crystal; symmetry; case; functional; remark; result
hydroxylated anatase TiO2(001) (4.7 terminal OH nm⁻²); -; reaction OH* + NH3 → NH2* + H2O (surface group's replacement), A = 1.28 nm² per surface cell; transition-state theory on HSE06-D3(BJ)//r²SCAN+rVV10; "not checked against measurements; a barrierless path may exist; the barrier may be largely the molecule's release from another site; the products lie above the transition state"; "log₁₀ of the rate of crossing the barrier from the gas, per free site, in s⁻¹, at p = 1 Torr and T = 100 °C -4.6; log₁₀ of the rate of crossing the barrier from the gas, per free site, in s⁻¹, at p = 1 Torr and T = 200 °C -3.1; log₁₀ of the rate of crossing the barrier from the gas, per free site, in s⁻¹, at p = 1 Torr and T = 300 °C -2.2; log₁₀ of the rate of crossing the barrier from the gas, per free site, in s⁻¹, at p = 1 Torr and T = 400 °C -1.5; log10[k(100 °C)/s⁻¹], starting from the adsorbed state -3.6; log10[k(200 °C)/s⁻¹], starting from the adsorbed state -0.1"
tetragonal Mo5Si3; I4/mcm; structure type W5Si3, shear plane (110), shear direction [001], other σij = 0; r²SCAN; -; stiffness of the softest long-wavelength acoustic mode at a shear strain of 21% 15.6 GPa
amorphous-phase Nb2O5; -; reaction Nb-O + NH3 → Nb-NH2 + H-O of one molecule with one Nb-O bond, one bond selected for low E_product, r = 1.86 Å, θ(Nb–O–Nb) = 110°, nearest neighbors of attacked Nb: 5 O, of leaving O: 2 Nb; PBE0-D3(BJ) on r²SCAN+rVV10 geometries; "a learned potential made the glass; the attacked bond doesn't fully break"; "theoretical band gap Eg at Γ for the transition structure 4.82 eV; theoretical Γ–Γ gap of the periodic cell in the product configuration 4.80 eV"
adsorbed Al monomer at a type-B step (triangular microfacet) on Os(0001); -; -; transition-state theory on r²SCAN+rVV10; this method missed its lab check on barriers; "per-path rate constant for interlayer hopping down the step at 25 °C 1.7e+06 s⁻¹; per-path rate constant for interlayer hopping down the step at 100 °C 3.3e+07 s⁻¹; per-path rate constant for interlayer hopping down the step at 250 °C 9.5e+08 s⁻¹; per-path rate constant for interlayer hopping down the step at 400 °C 6.2e+09 s⁻¹"
a-Si3N4 with 4.3 NH2/nm² and 4.3 NH/nm²; -; "etch step (*N)SiF3 + HF(g) → *NH + SiF4(g) (HF breaking the last Si-N back bond; once the site has reacted with 2 HF; the site also has a dative bond to *NH2), pentacoordinate Si, starting bonds 1.61/1.61/1.63 Å to F and 1.73/2.15 Å to N, dissociation of the 1.73 Å bond, 1.16 nm² per cell"; r²SCAN+rVV10; "this method missed its lab check on barriers; a barrierless path may exist; its edge-sharing tetrahedra may be unusually reactive; one patch of a glass that a learned potential made; one site of one small amorphous model; the saddle covers only part of the step; the surface is metastable, as it has a lower form"; "barrier height ΔE‡ above the adsorbed pre-reaction complex 1.32 eV; relative TS energy (separated reactants = 0) 0.43 eV; reverse energy barrier ΔE‡ relative to an intermediate 1.77 eV"
GaN; -; Ir at the Ga position (Ir_Ga), charge +2, atom: N with 1 Ir at 1.93 Å and 3 Ga at 2.02 Å, 1.9 Å from the defect; r²SCAN ΔSCF; such values missed their lab check; initial-state component of the nitrogen 1s XPS chemical shift, referenced to the defect-free host 2.18 eV
MgO; -; complex of Sc at the Mg position and Ga at the Mg position (Sc_Mg–Ga_Mg), charge -1, spin 1/2, about C2v symmetry, nucleus: O with 4 Mg at 1.89 to 2.14 Å and 1 Sc at 2.15 Å, 2.15 Å from the atom with the most spin, mean of 2 alike; PBEsol on HSE06 geometries; not a gapped ground state in this method; "isotropic hyperfine interaction with the oxygen-17 nucleus -0.77 MHz; anisotropic ¹⁷O hyperfine coupling constant b (A∥ = a + 2b) -2.12 MHz; quadrupolar coupling constant χ of oxygen-17 1.98 MHz; integrated spin magnetization in the atom's Voronoi volume 0.026 electrons"
borophosphosilicate glass with a 3:2:14 molar ratio of boron to phosphorus to silicon (model composition Si28B6P4O75); -; reaction P=O + HCl → P(Cl)-OH of one molecule with one P=O bond, at a 1.45 Å bond chosen as representative, where the P under attack has four O neighbors at 1.45, 1.57, 1.57 and 1.58 Å and the O of the double bond is bonded to 1 P; PBE0-D3(BJ) on r²SCAN+rVV10 geometries; "the same calculation in r2SCAN+rVV10 missed its lab check on reaction energies; the glass is a bond-switching model"; reaction energy relative to the gas-phase molecule and the pristine glass (negative = exothermic) 0.81 eV
Zn2SnO4 (P4122):Mo_Zn 6.25%, 1.5×10²¹ cm⁻³; -; dopants: neutral and periodic, site neighbors: 6 O, lattice: undoped r2SCAN, SOC: off; TASK on r²SCAN geometries; not checked against measurements; EF − EC 1.249 eV
Si(100)-(2×1), with one H on each dimer atom; -; "band of the rock of CH3 bonded to Al (the higher in wavenumber of 2 such; one mode per cell) at the reacting site after the step Si-H* + AlMe3 → Si-AlMe2* + CH4, 1.2 nm² cell"; GGA-PBEsol; "not checked against measurements; the product may have lower forms; rough, from few k-points"; absolute IR intensity A per cell (E ∥ surface, both directions summed) 54 km/mol
hydrolytic transition state of the Hf-O bond of cluster Hf(OH)3-OHf(OH)3 (HfO2 model) in water; -; "6 further explicit waters, in pure water, hydrolysis; at this point: Hf-O breaks"; ωB97M-V/SMD//B3LYP-D4; -; "bond order (Wiberg) of the Hf–O linkage to the departing fragment 0.09; central Hf atomic charge (IAO) 1.72 e; IAO partial charge of the leaving oxygen atom -0.85 e"
a-In-Ga-O (cation ratio In:Ga = 1:2); -; "O atom (neighbours Ga at 1.82 Å (which has 4 O), Ga at 1.85 Å (4 O), In at 2.16 Å (6 O); 3.89 Å from the defect) at an O vacancy (charge +2; the missing O was bonded to 1 In and 2 Ga; nearest metals Ga at 2.1 Å, Ga at 2.2 Å, In at 2.9 Å, In at 3.3 Å and Ga at 3.4 Å)"; LAK with a full core hole on r²SCAN geometries; "such values missed their lab check; a learned potential made the glass"; "oxygen K-edge absorption threshold shift ΔE relative to the same atom in the absence of the defect 0.32 eV; shift in the center of gravity of the O K-edge absorption relative to the same atom without the defect -0.40 eV"
initially bare hexagonal La2O3(0001) surface with 2 Br in place of each of 5.8 O per nm²; -; reaction O(surface) + 2 HBr(g) → 2 Br(surface) + H2O(g), surface area of 1.20 nm² per cell; RPBE//r²SCAN+rVV10; "not checked against measurements; a rebuilt layer, which a real surface needn't reach"; "integral reaction energy at this coverage, averaged from zero coverage -2.38 eV; coverage-averaged reaction energy, 3.3 nm⁻² → this coverage -2.41 eV"
NiGa; Pm-3m; (111) surface, 16.6 Å slab, relaxed in the 1×1 cell, cut between atomic planes 0.83 Å apart, with Ga outermost on one side and Ni on the other, on the side cut with Ga outermost, for the outermost Ga atom; r²SCAN; -; "outward relaxation relative to the bulk-terminated position 0.00 Å; in-plane shift Δr∥ from the bulk lattice site 0.00 Å; Bader effective charge Q 0.24 e; minimum Ga-Ni distance 2.505 Å"
hydroxylated monoclinic HfO2(-111), with 2.3 terminal OH and 2.3 bridging OH per nm²; -; "surface O atom (bonded to H and Hf, and to Si of the adsorbate; 0.2 Å above the adsorbate-free surface's top heavy atom) beside intact adsorbed SiH2, coverage 0.76 per nm²"; r²SCAN on r²SCAN+rVV10 geometries; -; "Bader charge on O in the ground state -1.46 e; q_Bader(O) with the core hole (hole charge included) -0.90 e"
cubic BP; F-43m; cleavage on the (100) plane, cut between planes 1.13 Å apart, P-terminated on one side and B-terminated on the other, reconstructed in a 3.21 × 6.41 Å cell; PBEsol on rescaled r²SCAN geometries; "not checked against measurements; may depend on the slab's thickness"; relaxed cleavage energy (sum over both faces, most stable structure found in r2SCAN) 4.74 J/m^2
gas-phase ligand exchange Ti(N(CH3)2)3Cp + Zn(C2H5)2 → Ti(N(CH3)2)2(C2H5)Cp + Zn(N(CH3)2)(C2H5); -; -; r²SCAN-D4//ωB97X-D3(BJ); not checked against measurements; 298 K reaction enthalpy 59.5 kJ mol⁻¹
Si0.5Ge0.5(100) with Si–OH and Ge–H on each Si–Ge dimer, placed on alternate sides of the dimer row; -; reaction O-H* + SiH3(NiPr2) → O-SiH3* + HNiPr2 (first ligand exchange), A = 1.22 nm² per surface cell; r²SCAN+rVV10; one random arrangement of the alloy; length of the newly formed Si-O bond in the product 1.64 Å
activated complex in the gas-phase protolytic reaction between SiCl(CH3)3 and PH3 that yields CH3Si(CH3)2PH2 and HCl; -; singlet pathway, elementary step 2 of 2; ωB97X-D3(BJ); -; "H-Cl internuclear distance for the bond formed in going from reactants to products 1.92 Å; MBO of the H–Cl bond that forms in the reaction 0.21"
near-interface O vacancy complexed with 2 H atoms at Si4O5N2/Si(001); -; 4.7 Å into the a-Si4O5N2 from interface 1; TASK; "one site in one model; shallow levels aren't counted; its depth differs with its charge"; equilibrium charge state for any Fermi level position in the Si gap 0.00 e
SiO2 α-quartz (0001) surface with 9.7 geminal SiOH per square nanometre after addition of 2.8 HF per square nanometre; -; one impact of a neutral 50 eV Ar atom, incident along the normal, on a line that passes 1.49 Å from H 2.4 Å above the top and 1.65 Å from O 1.6 Å above the top, slab at 0 K, at the moment of the greatest force on the projectile; PBEsol on r²SCAN geometries; "not checked against measurements; one trajectory, not a mean"; potential energy relative to the slab at rest and the projectile at infinity 16.99 eV
OH-terminated m-ZrO2(-111) (4.5 bridging OH nm⁻²); -; "surface Zr atom (bonded to 7 O and H; 1.7 Å below the adsorbate-free surface's top heavy atom) beside intact adsorbed trisilylamine, adsorption density 0.75 nm⁻²"; r²SCAN ΔSCF on r²SCAN+rVV10 geometries; "its lab check passed, but had no case like this; its calibration, in a metal, may not carry over; less sure for a transition metal in a compound"; Zr 3d5/2 binding energy (referenced to the vacuum level of the adsorbate-free surface, calibrated to one measured line) 186.22 eV
a-In-Ga-O (cation ratio In:Ga = 1:1); -; "O atom (neighbours Ga at 1.82 Å (which has 4 O), Ga at 1.84 Å (4 O), In at 2.24 Å (6 O); 1.98 Å from the defect) at an O vacancy (charge +2; the missing O was bonded to 1 In and 2 Ga; nearest metals Ga at 2.2 Å, Ga at 2.3 Å, In at 2.5 Å, Ga at 2.8 Å and Ga at 3.6 Å)"; LAK with a full core hole on r²SCAN geometries; "such values missed their lab check; a learned potential made the glass"; "oxygen K-edge absorption threshold shift ΔE relative to the same atom in the absence of the defect -0.04 eV; shift in the center of gravity of the O K-edge absorption relative to the same atom without the defect -0.33 eV"
monoclinic Ga2O3; C2/m; monoclinic β-Ga₂O₃ type, a > c > b, β = 104°, under uniaxial compressive stress along [001]; r²SCAN; past the first instability in r2SCAN; "(V − V0)/V0 at 12% strain in compression -5.9 %; (V − V0)/V0 at 14% strain in compression -7.2 %; (V − V0)/V0 at 16% strain in compression -8.4 %; (V − V0)/V0 at 18% strain in compression -9.8 %; (V − V0)/V0 at 20% strain in compression -11.2 %; (V − V0)/V0 at 22% strain in compression -12.5 %"